CdI2-type cobalt(II) iodide, cell and atomic positions from r²SCAN+U+rVV10 / hybrid DFT (HSE06) / calculated E_gap 2.69 eV
triclinic Rb2In2(Te4O10)(TeO3)2 (P-1, #2), structure from r2SCAN relaxation / G₀W₀@PBE / calculated E_gap 4.89 eV